RuNi2Cu2 in R-3m, (10-11) surface, 4.4 Å film | rev-vdW-DF2 | DOS within ~0.2 eV of E_F: 1.372 states/eV per atom
Sn4Se3S2 in Cm | r²SCAN | calculated band-gap energy: 0.00 eV
La8As3NS3 in R-3m | r²SCAN | heat of formation: -1.88 eV atom⁻¹
TaIr, thin film exposing the (101) face, parent-cubic {210} orientation, thickness of about 11 Å, with replacement of the outermost iridium by rhodium | r²SCAN | DOS within ~0.2 eV of E_F: 0.847 states/eV per atom
CaY6Se8 in Fm-3m, neutral point defect V_Y, pure-element reservoirs, 60-atom supercell | SG4 (remark: doubtful: it includes the strain energy of another functional's geometry) | E_f: 1.57 eV
Heusler Co2MnGa in Fm-3m | LDA | DOS within ~0.4 eV of E_F: 0.789 states/eV per atom | spin polarization near the Fermi level: 58.65 % | maximum atom-resolved spin moment: 2.593 Bohr magnetons [measured: ordered moment 3 μB (L21, for Mn)]
Hf2PtAl2 in P4/mbm, neutral point defect Hf_Pt, 40-atom simulation cell | HSE | DOS within ~0.4 eV of E_F: 0.385 states/eV per atom
Sc6GeSe2S3 in C2/m | LDA | DOS within ~0.4 eV of E_F: 0.473 states/eV per atom
AlGa4P2As3 in Cm | GGA-PBEsol | heat of formation: -0.38 eV atom⁻¹
HgTeCl in P-1, nanosheet, N = 3 layers | HSE06+D3 | calculated band-gap energy: 1.55 eV
Bi2SbSe3 in P-3m1, neutral point defect Bi_i, pure-element reservoirs, 36-atom supercell | rVV10 | E_f: 1.92 eV
Zr8NO2 in P-3m1, (10-10) surface, 11.7 Å film | GGA-PBEsol | workfunction: 3.18 eV